Calculated properties

crystal, system, theory, remark, E_vac − E_VBM [eV]
Ti2SSe3, "sheet, on the lattice of Sn2SSe3", RPBE, -, 5.78
HfSnS4, freestanding sheet, DFT (PBEsol), -, 6.53
Sn3PtS8, freestanding sheet, DFT (PBE), -, 6.49
GaS, "sheet, +1.5% uniaxial strain in its plane, at right angles to a shortest lattice vector, other dimensions held", DFT (PBE), -, 6.06
MgP2SnS6, "sheet, -1.6% biaxial strain in its plane", DFT (PBEsol), -, 5.53
SnPtS2Se2, freestanding sheet, DFT-LDA, doubtful, 5.63
Hf2Se3S, "sheet, +1.6% uniaxial strain along a shortest lattice vector, other dimensions held", revTPSS, -, 5.71
MnBr2, "freestanding sheet, biaxially strained in plane by +1%", DFT (PBEsol), -, 5.82
Al4N3Cl3, "freestanding sheet, with the lattice vectors of Ga4N3Cl3", DFT-LDA, doubtful, 6.68
ZnHgBr4, freestanding sheet, WC, -, 6.85
BiSbSe2Te, "sheet, +4% uniaxial strain along a shortest lattice vector", HSE06 hybrid DFT, doubtful, 5.97
GeBi2Te4, "sheet, -1% uniaxial strain along a shortest lattice vector", HSE06 hybrid DFT, -, 5.38
WMoTe4, freestanding sheet, HSE06@PBE, -, 4.89
GaSe, "sheet, on the lattice of GaTe", HSE03, -, 6.05
BiAsS3, "sheet, on the lattice of BiSbS3", DFT (PBE), -, 6.18
Sb2S3, freestanding sheet, PBE+D3(BJ), -, 5.46
Sn3PbO4, "freestanding sheet, uniaxial strain ε_yy = +0.8%, y in-plane and ⊥ shortest lattice vector", optB86b-vdW, doubtful, 5.55
In4TeSeS2, freestanding sheet, DFT (PBEsol), doubtful, 5.73
W2MoS4Se2, freestanding sheet, HSE06 hybrid DFT, doubtful, 6.23
Sn3SSe3Te2, freestanding sheet, r2SCAN+rVV10, doubtful, 5.81
CdMnCl4, "sheet, -1% uniaxial strain in its plane, at right angles to a shortest lattice vector", HSE06 hybrid DFT, -, 7.83
GeBiSbTe4, "sheet, -1.5% uniaxial strain along a shortest lattice vector", DFT-LDA, doubtful, 4.49
GeS, "freestanding sheet, biaxially strained in plane by +2.4%", WC, -, 5.06
Bi2InSb3Se9, freestanding sheet, r2SCAN+rVV10, doubtful, 5.59